{"formula": "Sr2SnSb2", "sg": "P4/mbm", "case": "neutral H interstitial, 30-atom cell, from the pure elements", "xc": "hybrid DFT (HSE06)", "remark": "doubtful: it includes the strain energy of another functional's geometry", "energy of formation [eV]": 0.14}
{"formula": "B3NPAs", "sg": "No. 8", "case": "neutral N on the As site, 24-atom supercell, elemental reference states", "xc": "MACE-MPA-0 (machine-learned potential)", "remark": "doubtful: it relaxed to a cell whose proportions differ from the given one's by over 8%", "energy of formation [eV]": -0.65}
{"formula": "Sb2SeTe2", "sg": "No. 11", "case": "neutral Se vacancy, 40-atom supercell, elemental reference states", "xc": "OFR2", "remark": "doubtful: it includes the strain energy of another functional's geometry", "energy of formation [eV]": 1.47}
{"formula": "CoMo6Ti", "sg": "No. 12", "case": "neutral Ti on the Mo site (next to 2 Co, 10 Mo and 2 Ti), 24-atom supercell, elemental reference states", "xc": "hybrid DFT (HSE06)", "remark": "doubtful: it includes the strain energy of another functional's geometry", "energy of formation [eV]": -0.46}
{"formula": "In3Se2S2", "sg": "No. 160", "case": "neutral In vacancy (site 2 of 4), 28-atom supercell, elemental reference states", "xc": "DFT (r2SCAN)", "energy of formation [eV]": 0.25}
{"formula": "In2PSb", "sg": "P3m1", "case": "neutral Sb interstitial, 36-atom cell, from the pure elements", "xc": "BEEF-vdW", "remark": "doubtful: it includes the strain energy of another functional's geometry", "energy of formation [eV]": 1.89}
{"formula": "Cr3Ca2O8", "sg": "No. 12", "case": "neutral Cr on the Ca site, 26-atom supercell, elemental reference states", "xc": "DFT (PBEsol)", "energy of formation [eV]": 4.12}
{"formula": "Cd3Mg3S5Te", "sg": "No. 8", "case": "neutral S vacancy (site 5 of 5), 36-atom supercell, elemental reference states", "xc": "hybrid DFT (HSE06)", "remark": "doubtful: it includes the strain energy of another functional's geometry", "energy of formation [eV]": 3.60}
{"formula": "MnZnY2O6", "sg": "No. 12", "case": "neutral Zn vacancy, 40-atom supercell, elemental reference states", "xc": "hybrid DFT (HSE06)", "remark": "doubtful: it includes the strain energy of another functional's geometry", "energy of formation [eV]": 6.93}
{"formula": "Al3ZrHf12", "sg": "No. 123", "case": "neutral Al on the Hf site (site 4 of 5), 32-atom supercell, elemental reference states", "xc": "DFT (PBEsol)", "energy of formation [eV]": -0.60}
{"formula": "Mo2TiWS8", "sg": "No. 25", "case": "neutral S vacancy (next to 2 Mo and 1 W), 24-atom supercell, elemental reference states", "xc": "r2SCAN+D3(BJ)", "energy of formation [eV]": 3.60}
{"formula": "Ir5W4Ta", "sg": "No. 123", "case": "neutral W vacancy (site 2 of 2), 40-atom supercell, elemental reference states", "xc": "r2SCAN+SOC", "energy of formation [eV]": 2.95}
{"formula": "Pt3Sr", "sg": "No. 166", "case": "neutral Sr vacancy (20-fold site), 36-atom supercell, Pt-rich conditions", "xc": "hybrid DFT (HSE06)", "remark": "doubtful: it includes the strain energy of another functional's geometry", "energy of formation [eV]": 1.36}
{"formula": "InAlP2", "sg": "Cm", "case": "neutral P-on-In antisite (site 1 of 3), 36-atom cell, from the pure elements", "xc": "DFT (PBEsol)", "energy of formation [eV]": 1.96}
{"formula": "Ga3Cu3Se2Te4", "sg": "No. 9", "case": "neutral Ga vacancy (next to 3 Se and 1 Te), 24-atom supercell, elemental reference states", "xc": "hybrid DFT (HSE06)", "remark": "doubtful: it includes the strain energy of another functional's geometry", "energy of formation [eV]": 3.40}
{"formula": "AuPtBaAs2", "sg": "No. 129", "case": "neutral Pt on the As site (5-fold site), 30-atom supercell, elemental reference states", "xc": "DFT (r2SCAN)", "energy of formation [eV]": 1.32}
{"formula": "InIrSc2O8", "sg": "No. 65", "case": "neutral Sc vacancy, 24-atom supercell, elemental reference states", "xc": "hybrid DFT (HSE06)", "remark": "doubtful: it includes the strain energy of another functional's geometry", "energy of formation [eV]": 14.97}
{"formula": "TiSn3S7Se", "sg": "R3m", "case": "neutral Sn vacancy, 24-atom cell, from the pure elements", "xc": "DFT (r2SCAN)", "energy of formation [eV]": 2.24}
{"formula": "Pt7SrBa2B2", "sg": "No. 12", "case": "neutral B vacancy, 36-atom supercell, elemental reference states", "xc": "DFT (PBEsol)", "energy of formation [eV]": 1.38}
{"formula": "Ga7P4As3", "sg": "Cm", "case": "neutral Ga vacancy (site 6 of 7), 42-atom cell, from the pure elements", "xc": "DFT (PBEsol)", "remark": "doubtful", "energy of formation [eV]": 3.96}
{"formula": "Ti2ZrHfN4", "sg": "No. 166", "case": "neutral N vacancy (next to 3 Ti and 3 Zr), 32-atom supercell, elemental reference states", "xc": "DFT (PBEsol)", "energy of formation [eV]": 3.09}
{"formula": "AuAgK4P2", "sg": "No. 12", "case": "neutral K vacancy, 32-atom supercell, elemental reference states", "xc": "SevenNet-0 (machine-learned potential)", "energy of formation [eV]": 0.58}
{"formula": "B33 HfPt", "sg": "Cmcm", "case": "neutral Pt vacancy, 24-atom cell, Hf-rich", "xc": "DFT (r2SCAN)", "energy of formation [eV]": 1.27}
{"formula": "Nb3ZrC4", "sg": "No. 166", "case": "neutral Zr on the Nb site (site 1 of 2), 32-atom supercell, elemental reference states", "xc": "AM05", "remark": "doubtful: it includes the strain energy of another functional's geometry", "energy of formation [eV]": -0.68}
{"formula": "CdZn3O4", "sg": "Pm", "case": "neutral Cd vacancy (site 1 of 2), 32-atom cell, from the pure elements", "xc": "DFT (r2SCAN)", "energy of formation [eV]": 5.07}
{"formula": "Mg7ZnO8", "sg": "Cm", "case": "neutral O vacancy (site 2 of 8), 32-atom cell, from the pure elements", "xc": "DFT (LDA)", "remark": "doubtful: it includes the strain energy of another functional's geometry", "energy of formation [eV]": 6.05}
{"formula": "lacroixite (AlNaPO4F)", "case": "neutral Al on the P site, 48-atom supercell, elemental reference states", "xc": "DFT (r2SCAN)", "energy of formation [eV]": 4.68}
{"formula": "NiPdScMg", "sg": "No. 216", "case": "neutral Ni vacancy, 32-atom supercell, elemental reference states", "xc": "DFT (PBEsol)", "energy of formation [eV]": 0.77}
{"formula": "VHf4C5", "sg": "No. 166", "case": "neutral Hf vacancy (site 1 of 2), 30-atom supercell, elemental reference states", "xc": "r2SCAN+SOC", "remark": "doubtful: it includes the strain energy of another functional's geometry", "energy of formation [eV]": 9.62}
{"formula": "HgCa2Br6", "sg": "No. 12", "case": "neutral Hg self-interstitial, 27-atom supercell, elemental reference states", "xc": "rVV10", "energy of formation [eV]": 0.97}
{"formula": "Nb4WSe10", "sg": "Cm", "case": "neutral Se vacancy (site 6 of 10), 45-atom cell, from the pure elements", "xc": "hybrid DFT (HSE06)", "remark": "doubtful: it includes the strain energy of another functional's geometry", "energy of formation [eV]": 2.08}
{"formula": "In8CoCa2", "sg": "No. 123", "case": "neutral Ca vacancy, 33-atom supercell, elemental reference states", "xc": "DFT (LDA)", "remark": "doubtful: it includes the strain energy of another functional's geometry", "energy of formation [eV]": 2.43}